Ag1 S4 Sn1 Y1 (Imma, orthorhombic), Sn-119 Moessbauer spectrometry / r2SCAN / isomer shift against CaSnO3 or SnO2 (Sn): 1.19 mm/s / quadrupole splitting (Sn): 0.37 mm/s / field gradient Vzz (Sn): -4.28 ×10²¹ V/m² / field gradient's asymmetry (Sn): 0.59
YAuSnTe3 (P21/m), 119Sn Mössbauer spectrum / r2SCAN+rVV10 / isomer shift against CaSnO3 or SnO2 (Sn): 3.76 mm/s / quadrupole splitting (Sn): 0.55 mm/s / field gradient Vzz (Sn): -6.21 ×10²¹ V/m² / field gradient's asymmetry (Sn): 0.66
P1 Rb1 Se4 Sn1 (P21/m, monoclinic), Sn-119 Moessbauer spectrometry / r2SCAN+rVV10 / isomer shift against CaSnO3 or SnO2 (Sn): 3.90 mm/s / quadrupole splitting (Sn): -0.70 mm/s / field gradient Vzz (Sn): 8.41 ×10²¹ V/m² / field gradient's asymmetry (Sn): 0.17
Na4 Sn1 Te4 (P212121, orthorhombic), Sn-119 Moessbauer spectrometry / r2SCAN+rVV10 / isomer shift against CaSnO3 or SnO2 (Sn): 1.77 mm/s / quadrupole splitting (Sn): -0.21 mm/s / field gradient Vzz (Sn): 2.26 ×10²¹ V/m² / field gradient's asymmetry (Sn): 0.93
Bi5 La6 Sn1 (C2/m, monoclinic), Sn-119 Moessbauer spectrometry / r2SCAN+rVV10 / isomer shift against CaSnO3 or SnO2 (Sn): 2.06 mm/s / quadrupole splitting (Sn): -0.11 mm/s
Ce1 Cl8 Rb1 Sn2 (C2/m, monoclinic), Sn-119 Moessbauer spectrometry / r2SCAN / isomer shift against CaSnO3 or SnO2 (Sn): 3.90 mm/s / quadrupole splitting (Sn): 1.33 mm/s / field gradient Vzz (Sn): -15.9 ×10²¹ V/m² / field gradient's asymmetry (Sn): 0.20
Ca8 Ir1 Sn2 (C2/m, monoclinic), Sn-119 Moessbauer spectrometry / r2SCAN / isomer shift against CaSnO3 or SnO2 (Sn): 1.82 mm/s / quadrupole splitting (Sn): 0.58 mm/s / field gradient Vzz (Sn): -6.21 ×10²¹ V/m² / field gradient's asymmetry (Sn): 0.91
Cl2 I5 Rb3 Sn2 (I4/mmm, tetragonal), Sn-119 Moessbauer spectrometry / r2SCAN+rVV10 / isomer shift against CaSnO3 or SnO2 (Sn): 3.89 mm/s / quadrupole splitting (Sn): 0.10 mm/s / field gradient Vzz (Sn): -1.18 ×10²¹ V/m² / field gradient's asymmetry (Sn): 0.00
Sb1 Sn2 Te1 (I41/amd, tetragonal), Sn-119 Moessbauer spectrometry / r2SCAN+rVV10 / isomer shift against CaSnO3 or SnO2 (Sn): 2.91 mm/s / quadrupole splitting (Sn): 0.73 mm/s / field gradient Vzz (Sn): -8.03 ×10²¹ V/m² / field gradient's asymmetry (Sn): 0.77
Ba1 Ni2 Sn2 (C2/m, monoclinic), Sn-119 Moessbauer spectrometry / r2SCAN / isomer shift against CaSnO3 or SnO2 (Sn): 1.93 mm/s / quadrupole splitting (Sn): -1.47 mm/s / field gradient Vzz (Sn): 17.2 ×10²¹ V/m² / field gradient's asymmetry (Sn): 0.42
Ga1 Pt2 Rh1 Sn2 Y3 (Amm2, orthorhombic), Sn-119 Moessbauer spectrometry / r2SCAN / isomer shift against CaSnO3 or SnO2 (Sn): 1.70 mm/s / quadrupole splitting (Sn): 0.39 mm/s / field gradient Vzz (Sn): -4.67 ×10²¹ V/m² / field gradient's asymmetry (Sn): 0.07
La4 N1 Sn2 (I4/mmm, tetragonal), Sn-119 Moessbauer spectrometry / r2SCAN / isomer shift against CaSnO3 or SnO2 (Sn): 1.84 mm/s / quadrupole splitting (Sn): 0.50 mm/s / field gradient Vzz (Sn): -6.09 ×10²¹ V/m² / field gradient's asymmetry (Sn): 0.00
Ag3 Sn1 (P-6m2, hexagonal), Sn-119 Moessbauer spectrometry / r2SCAN / isomer shift against CaSnO3 or SnO2 (Sn): 2.57 mm/s / quadrupole splitting (Sn): 0.46 mm/s / field gradient Vzz (Sn): -5.51 ×10²¹ V/m² / field gradient's asymmetry (Sn): 0.00
Ag2 Ga2 Sn1 (C2/m, monoclinic), Sn-119 Moessbauer spectrometry / r2SCAN / isomer shift against CaSnO3 or SnO2 (Sn): 2.48 mm/s / quadrupole splitting (Sn): 1.53 mm/s / field gradient Vzz (Sn): -18.2 ×10²¹ V/m² / field gradient's asymmetry (Sn): 0.30
Cr1 Mg1 Sn4 (I4/mcm, tetragonal), Sn-119 Moessbauer spectrometry / r2SCAN / isomer shift against CaSnO3 or SnO2 (Sn): 2.39 mm/s / quadrupole splitting (Sn): 0.98 mm/s / field gradient Vzz (Sn): -11.8 ×10²¹ V/m² / field gradient's asymmetry (Sn): 0.22
Cs2 I6 Pb1 Sn1 (P4/mmm, tetragonal), Sn-119 Moessbauer spectrometry / r2SCAN+rVV10 / isomer shift against CaSnO3 or SnO2 (Sn): 3.82 mm/s / quadrupole splitting (Sn): 0.04 mm/s / field gradient Vzz (Sn): -0.54 ×10²¹ V/m² / field gradient's asymmetry (Sn): 0.00
Ti5Al2Sn (I4/mcm), 119Sn Mössbauer spectrum / r2SCAN / isomer shift against CaSnO3 or SnO2 (Sn): 1.65 mm/s / quadrupole splitting (Sn): -0.18 mm/s / field gradient Vzz (Sn): 2.09 ×10²¹ V/m² / field gradient's asymmetry (Sn): 0.41
Sc3SnN (Cmmm), 119Sn Mössbauer spectrum / r2SCAN / isomer shift against CaSnO3 or SnO2 (Sn): 1.70 mm/s / quadrupole splitting (Sn): -0.59 mm/s / field gradient Vzz (Sn): 6.94 ×10²¹ V/m² / field gradient's asymmetry (Sn): 0.40
Co1 Ir1 Sn1 Ti1 (F-43m, cubic), Sn-119 Moessbauer spectrometry / r2SCAN / isomer shift against CaSnO3 or SnO2 (Sn): 1.08 mm/s / quadrupole splitting (Sn): 0.00 mm/s
Sc4CoRu2Sn (R-3m), 119Sn Mössbauer spectrum / r2SCAN / isomer shift against CaSnO3 or SnO2 (Sn): 1.70 mm/s / quadrupole splitting (Sn): 0.07 mm/s / field gradient Vzz (Sn): -0.90 ×10²¹ V/m² / field gradient's asymmetry (Sn): 0.00
Cu2 Sn1 Te3 (Fdd2, orthorhombic), Sn-119 Moessbauer spectrometry / r2SCAN+rVV10 / isomer shift against CaSnO3 or SnO2 (Sn): 2.21 mm/s / quadrupole splitting (Sn): 0.78 mm/s / field gradient Vzz (Sn): -8.71 ×10²¹ V/m² / field gradient's asymmetry (Sn): 0.73
Mg1 Sc1 Sn2 (P4/mmm, tetragonal), Sn-119 Moessbauer spectrometry / r2SCAN / isomer shift against CaSnO3 or SnO2 (Sn): 2.20 mm/s / quadrupole splitting (Sn): 1.45 mm/s / field gradient Vzz (Sn): -16.0 ×10²¹ V/m² / field gradient's asymmetry (Sn): 0.78
α-SnO (P4/nmm, tetragonal), Sn-119 Moessbauer spectrometry / r2SCAN+rVV10 / isomer shift against CaSnO3 or SnO2 (Sn): 2.67 mm/s / quadrupole splitting (Sn): 1.56 mm/s / field gradient Vzz (Sn): -18.9 ×10²¹ V/m² / field gradient's asymmetry (Sn): 0.00
Ir2 Sn1 Ti1 (I4/mmm, tetragonal), Sn-119 Moessbauer spectrometry / r2SCAN / isomer shift against CaSnO3 or SnO2 (Sn): 1.15 mm/s / quadrupole splitting (Sn): -0.32 mm/s / field gradient Vzz (Sn): 3.87 ×10²¹ V/m² / field gradient's asymmetry (Sn): 0.00